Calculated properties

With PBEsol on HSE06 geometries, we obtain for Ni at an interstitial site in alpha-aluminium oxide (charge +1, spin 1/2, about Ci symmetry, nucleus: Al with 6 O at 1.84 to 1.99 Å, 3.68 Å from the atom with the most spin, mean of 2 alike) (remark: the sign means little, as η is near 1) an aluminum-27 nuclear quadrupole coupling eQV_zz/h of 2.08 MHz.
Calculations on an O atom (in C11H10Co2O5; bonded to C) of the adsorbed product of the step CCTBA → CO* + C11H10Co2O5* (CCTBA dissociates at its Co-C bond) on bare Mo(110) (coverage 0.89 per nm²) with r2SCAN ΔSCF on r2SCAN+rVV10 geometries (remark: not checked against measurements; the product may have lower forms; a charge-transfer final state, so the main line may lie higher) yield a ΔEB(O 1s) + Φ(adsorbate-free surface), relative to gaseous Co2(CO)6(HC≡CtBu), O bonded to C of -2.16 eV and a final-state (screening) part of the O 1s shift (relative to O bonded to C in gaseous CCTBA, after adding the adsorbate-free surface's work function) of -2.05 eV.
With r2SCAN molecular dynamics, we obtain for the recoil ejection of O from the surface of initially adsorbate-free TiN(100) slab with O added at an areal density of 11.2 nm⁻² (outermost surface O, 2-fold coordinated to Ti, one run after a 10.04 eV kick straight out along the normal, lateral cell area 0.71 nm², 0 K) a change in potential energy ΔU at t = 67.96 fs of 8.43 eV.
Calculations on C-substituted InAlP2 (P-4m2, 6.25% of In atoms replaced, dopant density 6.8×10²⁰ cm⁻³) (long-range-ordered alloy, q = 0 dopant with periodic images, r2SCAN lattice of the undoped host, site point group m, no SOC) with LAK on r2SCAN geometries (remark: not checked against measurements; another form is close in energy, and other methods may prefer it) yield a calculated centroid of the minority-spin C p-derived in-gap level, measured from the valence band maximum of 1.65 eV, a calculated lower band edge of the minority-spin C p defect band within the gap, above EV of 1.60 eV, a calculated upper band edge of the in-gap C p level (minority spin) above the VB edge of 1.69 eV, a fractional occupation of the minority-spin C p level within the gap of 0.0 % and a C-projected weight of the minority-spin C p level within the bandgap of 37 %.
Calculations on gaseous VH(vinyl)3 (name: hydridotrivinylvanadium) with CCSD(T)//ωB97X-D3(BJ) (remark: not checked against measurements) yield a vertical IE of 6.87 eV, an adiabatic ionisation energy to the rearranged cation of 4.40 eV, a vertical electron affinity of 0.54 eV, an adiabatic electron affinity (AEA) for forming the rearranged anion of 1.84 eV and a vertical detachment energy (VDE) of the structurally rearranged anion of 2.41 eV.
Calculations on the ligand transfer F* + SiBr4 → Br* + SiFBr3, which hands Br to a top Zn atom (originally bonded to 5 F) on ZnF2(110) surface (simulation cell with a 1.65 nm² cross-section parallel to the surface) with r2SCAN+rVV10 yield a TS Bader partial charge on the reacting Zn atom of 1.46 e, a TS Bader partial charge on the reacting F atom of -0.81 e, a TS Bader partial charge on the reacting Si atom of 2.68 e and a TS Bader partial charge on the reacting Br atom of -0.58 e.
With DD-PBE0 on r2SCAN geometries, we obtain for Ni interstitial in a-WO3 (lowest-energy site per supercell, averaged over supercells) (remark: not checked against measurements; a learned potential made the glass; charge or spin leaves the guest in some cells; this method may prefer other sites) a triple donor level (3+/2+) above Ev of 1.31 eV.
Calculations on the complex formed by an Al-on-Ge substitution and a F-on-O substitution in quartz-type germanium oxide (charge 0, atom: F with 1 Ge at 1.82 Å and 1 Al at 1.87 Å, part of the defect) with r2SCAN ΔSCF (remark: such values missed their lab check, which had only other elements) yield a F 1s core-level binding energy shift relative to substitutional F on the O site in charge state +1 of -0.62 eV, an initial-state F 1s binding-energy shift with respect to the F_O defect with charge +1 of -1.01 eV and a core-hole screening contribution to the F 1s binding-energy shift with respect to substitutional F_O with charge +1 of 0.39 eV.
With BEEF-vdW on rev-vdW-DF2 geometries, we obtain for an ordered monolayer of the alcohol C8H18O (R-OH → RO* + ½ H2, R = octyl) on bare Ni(111) (5.5 molecules per nm², 2 per cell) (remark: not checked against measurements) a per-molecule reaction energy ΔEr (from the uncoated surface and gaseous reactant, ΔEr < 0 favorable) of -0.52 eV and a work function of the surface without the monolayer of 5.28 eV.
With r2SCAN+rVV10//rev-vdW-DF2, we obtain for AlH2(CH3)* on Al-terminated NiAl(100) (remark: the same calculation in rev-vdW-DF2 missed its lab check on binding energies) a ΔG_ads (harmonic approximation, 200 °C, 10 Pa) of -1.77 eV, a ΔG_ads (harmonic approximation, 300 °C, 10 Pa) of -1.52 eV and a ΔG_ads (harmonic approximation, 400 °C, 10 Pa) of -1.26 eV.
Calculations on the bond scission HCHO(a) → HCO(a) + H(a) on Ru(0001) with an ethylbenzene adlayer of 1.3 molecules/nm² (1.59 nm² cell, PhEt: ethylbenzene) with RPBE//rev-vdW-DF2 (remark: not checked against measurements; an adsorbed state may be short-lived) yield an energy of reaction with all species adsorbed separately of -0.52 eV.
Calculations on the complex formed by a Nb-on-Zr substitution and a Si-on-Zr substitution in monoclinic zirconium oxide (charge 0, spin 1/2, about C1 symmetry, nucleus: O with 1 Nb at 2.01 Å and 2 Zr at 2.09 to 2.13 Å, 2.01 Å from the atom with the most spin) with r2SCAN on HSE06 geometries yield an eQV_zz/h at the ¹⁷O nucleus of 2.24 MHz and a net unpaired spin inside the atomic Voronoi polyhedron of 0.034 electrons.
Calculations on the pre-reaction complex of the gas-phase ligand exchange MoOCl3 + Al(C2H5)3 → MoO(C2H5)Cl2 + Al(C2H5)2Cl (multiplicity: doublet) with r2SCAN-D4//ωB97X-D3(BJ) (remark: not checked against measurements) yield a ΔH(298 K) relative to separated reactants of -55.7 kJ mol⁻¹.
With HSE06 at r2SCAN's lattice, we obtain for the complex formed by a C-on-O substitution and a Si-on-Hf substitution in ordered Hf0.5Zr0.5O2 (space group Pc) (C1-symmetry defect of charge +2 at a 4-fold coordinated oxygen site, polar orthorhombic structure with alternating (001) layers of hafnium and zirconium) an average C–O bond length over 2 bonds to the defect C of 1.458 Å and an average Si–O bond length over 2 bonds to the defect Si of 1.702 Å.
Calculations on the etch step (*O)SiF3 + HF(g) + MeOH(g) → *OH + CH3OH(g) + SiF4(g) (HF breaking the last Si-O back bond, with MeOH as the proton's relay; once the site has reacted with 2 HF) on α-cristobalite SiO2(101) with 4.9 single silanols per nm² (1.63 nm² cell) with RPBE//r2SCAN+rVV10 (remark: not checked against measurements) yield a total adsorption energy of the two co-adsorbed reactants (negative for exothermic adsorption) of -0.32 eV, a net energy change from isolated reactants to isolated products of -0.46 eV, a reaction energy ΔE at the most favourable site found (isolated reactants to isolated products) of -0.53 eV, an energy change on forming the adsorbed products from the separated reactants of -0.55 eV and an energy to remove the two co-adsorbed product molecules to the gas phase of 0.10 eV.
Calculations on the etch step (*N)2Si(OH)2 + H2O(g) + H2O(g) → (*N)Si(OH)3 + *NH + H2O(g) (H2O breaking the Si-N back bond, with a second H2O as the proton's relay; once the site has reacted with 1 H2O; the site also has a dative bond to *NH2) on β-Si3N4(0001) with 6.0 OH and 6.0 NH per nm² (1.50 nm² cell) with r2SCAN+rVV10 (remark: includes the relief of any strain from the step before; the surface is metastable, as it has a lower form) yield a newly formed Si–O bond distance in the product state of 1.77 Å and a newly formed N–H bond distance in the product state of 1.04 Å.